DFT results

[r2SCAN ΔSCF] amorphous In-Ga-Zn-O (In:Ga:Zn = 3:1:1), Zn atom (with a share of the trapped electrons; neighbours O at 2.00, 2.02 and 2.07 Å; nearest metal In at 2.60 Å; 4.19 Å from the defect) at interstitial H (charge -1; as a hydroxyl; nearest metals Zn at 2.4 Å, In at 2.6 Å, Ga at 2.6 Å, In at 2.7 Å and In at 2.9 Å) (remark: not checked against measurements; a learned potential made the glass; metals trap two of the electrons, and in HSE06 such forms are almost never as stable as charge +1; includes a lasting rearrangement of the glass; without the cell's charged background, about 0.2 eV higher per unit of positive charge): E_B(Zn 2p) − ⟨E_B(Zn 2p, defect-free film)⟩ = 0.20 eV
[r²SCAN] amorphous In-Zn oxide (In:Zn = 5:1), O atom (bonded to 3 In and 1 Zn at 2.05 to 2.35 Å), defect-free, quenched sample 7 (remark: such values missed their lab check; a learned potential made the glass): C_Q (e²qQ/h) of ¹⁷O = 1.92 MHz, quadrupole asymmetry parameter η = 0.69
[DD-PBE0 on HSE06 geometries] InGaZnO4 (P2/m), Li on Zn's site next to interstitial F, Ga and Zn ordered in rows, charge +1, spin 3/2, about C1 symmetry, nucleus: F with 1 Li at 1.87 Å, 1 Ga at 1.92 Å and 1 Zn at 1.99 Å, part of the defect, 2.32 Å from the atom with the most spin: ¹⁹F isotropic hfc constant = 32.8 MHz, anisotropic hf coupling A_aniso of ¹⁹F (A∥ = A_iso + 2A_aniso) = -17.8 MHz, net spin within the atom's Voronoi cell = 0.046 electrons
[HSE06] Si4O5N2 on Si(001), Si dangling bond (backed by three Si, a centre of the Pb family) with As in place of the Si near the interface, 0.9 Å into the Si from interface 1 (remark: one site in one model): net spin polarization N↑ − N↓ in charge state 0 = 0.00 μB, As–Si bond length, the shortest bond of the As atom, in charge state 0 = 2.344 Å, IAO charge on the arsenic atom (q = 0) = -0.30 e
[PW6B95-D3(BJ)//ωB97X-D3(BJ)] gaseous Ta(SiH3)(CO)4: spin-splitting energy E(S = 1) − E(S = 0) = 54.6 kJ/mol
[ωB97M-V with measured sublimation enthalpies] the reaction Ni(tmeda)Cl2(g) + 1/2 N2H4(g) → Ni(s) + tmeda(g) + 1/2 N2(g) + 2 HCl(g), tmeda: tetramethylethylenediamine (remark: this method missed its lab check): reaction enthalpy at 298 K = 0.77 eV
[r2SCAN+rVV10//rev-vdW-DF2] surface Al(CH3)3 splitting into Al(CH3)2 and CH3, all adsorbed, on Al/Ir-terminated IrAl(110) precovered with 2.9 PF3 per nm², 1.02 nm² of surface per periodic cell (remark: the same calculation in rev-vdW-DF2 missed its lab check on clean surfaces' barriers; no saddle, as the path falls straight to the products): barrier along the proposed path, relative to the gas-phase reactant = -1.72 eV
[r2SCAN ΔSCF on r2SCAN+rVV10 geometries] Ru(0001), with a quarter layer of O in hcp hollows (2×2), N atom (bonded to H, and to 3 Ru of the surface) of intact adsorbed NH, coverage 0.99 per nm²: N 1s binding energy (referenced to the Fermi level, calibrated to one measured line) = 397.41 eV
[r2SCAN ΔSCF] a-HfO2 between two TiN(001) contacts, Hf atom (bonded to 6 O at 2.01 to 2.78 Å, 1 F at 2.14 Å and 1 N at 2.73 Å; bonded to the added F; 2.8 Å into the amorphous HfO2 from the electrode's outer plane) at F on O's site (2.0 Å into the amorphous HfO2 from the electrode's outer plane) in a stack (remark: atoms' shifts narrowly missed their lab check; one small model of the interface; the stack has a lower, rebuilt form; a final state screened by an electron from the metal, up to 1 eV under the poorly screened one; the oxide's binding energies are probably too high): Hf 4f XPS binding energy difference (solid vs. Fermi level minus gas-phase HfF4 vs. vacuum level) = -7.68 eV
[r²SCAN] amorphous In-Ga-Zn-O (In:Ga:Zn = 1:2:1), O atom (bonded to 4 In; 2.77 Å from the defect) at an O vacancy holding two H (charge 0; as two H on metals; the missing O was bonded to 2 In, 1 Ga and 1 Zn; nearest metals Zn at 2.1 Å, In at 2.2 Å, Ga at 2.3 Å, In at 2.4 Å and In at 3.3 Å) (remark: such values missed their lab check; a learned potential made the glass): C_Q (e²qQ/h) of ¹⁷O = -2.00 MHz, quadrupole asymmetry parameter η = 0.58
[r²SCAN] Y/W co-doped tetragonal ZrO2 (P42/nmc) with 6.25% Y and 3.12% W on the cation sites, fully relaxed Zr29Y2WO64 supercell, one special quasi-random structure (remark: the same calculation in r2SCAN+rVV10 missed its lab check): energy difference from the polar Pca2_1 phase, E − E(Pca2_1) = 11.2 meV per formula unit
[r2SCAN+rVV10] otherwise hydrogen-terminated Si(110) surface, band of the bend of SiH bonded to three Si (4 modes per cell) at the reacting site after the step PH3(g) → PH2* + H* (at two bonded surface atoms (bare Ge and bare Ge)), cell covering 1.3 square nanometres (remark: the product may have lower forms): harmonic vibrational frequency (intensity-weighted average) = 633 1/cm, harmonic frequency of the deuterated isotopologue (D replacing H) = 472 1/cm
[HSE06 on r2SCAN geometries] Ta-doped MgZnO2 (Pmc2₁), 6.25% Ta_Mg, 1.3×10²¹ cm⁻³, ordered alloy, periodic array of neutral dopants, at the undoped r2SCAN lattice, site symmetry 1, no spin-orbit coupling (remark: this method missed its lab check; another form is close in energy, and other methods may prefer it): optical band gap widening of the undoped host with the same number of electrons in the rigid-band model = 1.117 eV, optical effective mass for the same electron doping modeled by a rigid Fermi-level shift in the undoped host = 0.488 m_0, unscreened plasma energy E_p for an equal density of conduction electrons in the frozen band structure of the undoped crystal = 1.93 eV
[r2SCAN+rVV10] 4-atom Al cluster on the β-Si3N4(10-10) surface terminated by 4.5 NH2 and 4.5 NH per nm², lowest in energy among the heaped or upright isomers (remark: may include a change of the surface itself): minimum Al–Al distance within the cluster = 2.48 Å, d_min to surface N = 2.01 Å, Bader charge transfer from the cluster to the support (positive when the cluster loses electrons) = 0.47 e, cluster net spin magnetic moment from Hirshfeld analysis = 0.0 μB, adhesion energy relative to the free cluster frozen in its supported geometry (positive = bound) = 2.81 eV
[PBEsol on HSE06 geometries] hexagonal La2O3 (P-3m1), nearest-neighbor Si_La–Zr_La pair, charge +1, spin 1/2, about Cs symmetry, nucleus: Zr with 5 O at 2.04 to 2.45 Å and 1 Si at 3.09 Å, part of the defect and with the most spin (remark: not checked against measurements; this charge is never the stable one): ⁹¹Zr quadrupole coupling constant C_Q = -70.3 MHz
[HSE06] tetragonal rutile SnO2, Mn_Sn defect, charge -1, spin 2, about C2h symmetry, nucleus: Mn with 6 O at 1.95 to 2.12 Å, part of the defect and with the most spin: net spin within the atom's Voronoi cell = 3.812 electrons, local s-channel spin population (PAW-sphere projection) = 0.019 electrons, p-orbital spin population in the atom's PAW sphere = 0.025 electrons, atomic d spin population ρ_d (PAW sphere) = 3.747 electrons
[HSE06 (partly with r2SCAN force constants) + T-matrix and Boltzmann transport] B1 MgO, Pd_Mg defect, defects of charge +2 at 1×10²⁰ cm⁻³, 300 K, single-mode relaxation time approximation, no scattering by free electrons or holes (remark: the same calculation in r2SCAN missed its lab check on dopants that give free carriers; the defect's scattering is probably a little low): phonon frequency at 50% cumulative lattice thermal conductivity = 5.9 THz, phonon mean free path at 50% cumulative thermal conductivity = 28 nm
[DD-PBE0 on HSE06 geometries] w-AlN, nearest-neighbor C_N–Zr_Al pair, charge -1, spin 1/2, about Cs symmetry, nucleus: Al with 4 N at 1.87 to 1.93 Å, 2.91 Å from the atom with the most spin, mean of 2 alike (remark: the isotropic part lacks core polarization): ²⁷Al isotropic hyperfine coupling constant = -2.13 MHz, ²⁷Al dipolar hyperfine coupling b (A_∥ = a_iso + 2b) = 2.36 MHz
[HSE06 + one-dimensional multiphonon theory] wurtzite GaN (P6_3mc), nearest-neighbor Ca_Ga–P_N pair, total magnetization (μB): 1 for q = 0, 0 for q = -1 (remark: the pair isn't bound at some charges; other routes probably dominate; such values missed their lab check badly, and real capture can be far faster): σ_n (direct multiphonon, 300 K, q = 0) = 3.4e-24 cm², σ_n (direct multiphonon, 450 K, q = 0) = 5.2e-23 cm², C_n (300 K, direct multiphonon capture, defect charge q = 0 before capture) = 8.8e-17 cm³/s, E_a of the electron capture cross section around 300 K, defect initially in charge state 0 = 0.15 eV
[PBEsol on r2SCAN+rVV10 geometries] CaTiO3 perovskite (2 Na_Ca + 1 O vacancy per 8 f.u.), zero-stress geometry in P1, lowest-energy atomic arrangement found, axes chosen so that a_pc ≤ b_pc ≤ c_pc (remark: this method missed its lab check): high-frequency dielectric constant along a = 5.92, ion-clamped dielectric constant along b = 5.79, cc component of the high-frequency dielectric tensor ε_∞ = 5.65
[r2SCAN on HSE06 geometries] α-Ge, nearest-neighbor S_Ge–O_i pair, at the measured lattice, charge +1, spin 1/2, about C1 symmetry, nucleus: S with 3 Ge at 2.34 to 2.47 Å, part of the defect, 2.88 Å from the atom with the most spin: ³³S NQCC = 14.5 MHz, net spin within the atom's Voronoi cell = 0.082 electrons
[r2SCAN ΔSCF on r2SCAN+rVV10 geometries] Mo(110) (clean surface), C atom (bonded to H, 2 C and Ru; one of 3 alike) of intact adsorbed (benzene)(1,3-cyclohexadiene)ruthenium, adsorbed at an areal density of 0.89/nm² (remark: not checked against measurements; partly dissociated, with a bond stretched by over 18%): initial-state part of the C 1s shift (relative to C bonded to H, 2 C and Ru in gaseous Ru(C6H6)(chd), a weighted mean over 8 such atoms, after adding the adsorbate-free surface's work function) = 1.73 eV
[HISS] beta-Ga2O3 (C2/m), K on Ga's site, on the Ga site with 6 O neighbours at a mean 2.00 Å, net spin 1 μB at charge -1 and 0 μB at charge -2 (remark: one charge is never the lowest (negative U)): configuration-coordinate difference ΔQ between the q = -1 and q = -2 equilibrium geometries = 2.62 amu^½ Å, largest atom displacement on changing charge state, -1/-2 = 0.19 Å
[HSE06-D3(BJ)//r2SCAN+rVV10] clean bixbyite Y2O3(111), reaction Y* + 3 HCl(g) + N2H4(g) → Y vacancy holding 3 H + YCl3(N2H4)(g) at a top Y atom (originally bonded to 5 O), simulation cell with a 1.94 nm² cross-section parallel to the surface (remark: not checked against measurements): energy of the overall reaction per atom removed = -1.70 eV
[HSE06 on r2SCAN geometries] cubic diamond (Fd-3m) with 3.12% substitution of C by Bi (dopant density 5.5×10²¹ cm⁻³), regularly spaced neutral dopants, constrained to the pristine r2SCAN cell, no SO coupling (remark: this method missed its lab check; the band is ill-defined, so it's taken as rigid; dopant states pin the Fermi level, so the carrier count is an estimate): E_F − E_V = 4.569 eV
[HSE06] monoclinic ZrO2, nearest-neighbor Ta_Zr–O_i pair, charge 0, spin 1/2, about C1 symmetry, nucleus: O with 2 O at 2.03 to 2.30 Å and 3 Zr at 2.11 to 2.38 Å, part of the defect and with the most spin (remark: this charge is never the stable one): ¹⁷O A-tensor eigenvalue of smallest magnitude = 35.8 MHz, ¹⁷O HFC principal value A_ii (second largest in magnitude) = 36.4 MHz, principal component of A(¹⁷O) with the largest absolute value = -249 MHz, core contribution to the ¹⁷O Fermi contact term = 83.3 MHz
[HSE06 ΔSCF on r2SCAN+rVV10 geometries] hydroxylated α-Al2O3(0001) surface with 15.3 bridging OH groups per nm², O atom (in C4H10AlO3; bonded to 2 O) of the adsorbed product of the step O-AlEt2* + O3 → O-AlEt(CH2CH2-OOOH)* (earlier: AlEt3 monomer binds at O-H and loses Et as C2H6), adsorbed at an areal density of 0.73/nm² (remark: its lab check passed, but had no case like this; the product may have lower forms; less sure, as electrons probably drifted into a level that the hole pulls down): O 1s binding energy (referenced to the vacuum level of the adsorbate-free surface, calibrated to one measured line) = 539.34 eV, ΔE_B(O 1s) relative to the substrate line = 5.19 eV
[ωB97M-V/C-PCM//B3LYP-D4] aqueous Si(GeH3)(OH)2-GeH3 + HF2⁻ reaction (Si–Ge cleavage, SiGe cluster model), cluster-continuum, 1 added explicit waters, etchant at 1 M, addition–elimination via an adduct (remark: this method missed its lab check; with so few waters the separated reactants lie too high, so the etchant seems too reactive): G_rel of the product complex (25 °C, reference: infinitely separated reactants) = -86.6 kJ/mol
[PW6B95-D3(BJ)//ωB97X-D3(BJ)] metathesis reaction Ti(CH3)Cl3 + AlH(CH3)2 → TiHCl3 + Al(CH3)3 in the gas phase (remark: not checked against measurements): enthalpy of the singlet transition state for step 1 of 2 relative to the separated reactants at 298 K = -16.2 kJ/mol
[r2SCAN+rVV10 with HSE06 band edges] 1T-HfS2 (P-3m1), Pt_i defect (remark: a lower state may be missing; a further charge may be stable): lower limit of the stable charge states = 0.00 e
[optB86b-vdW on r2SCAN geometries] Mo3Si (Pm-3n), Ni_i defect (remark: not checked against measurements): heat of solution of Ni from bulk nickel = 4.47 eV
[LDA] w-ZnO:Be with Be at 8.33% of cation sites, (0001) layer, 0% biaxial strain, one quasi-random Zn44Be4O48 structure, lowest polarization-inversion path found with no constraint on the path, 48 formula units (remark: not checked against measurements): polarization reversal barrier = 64.3 meV per formula unit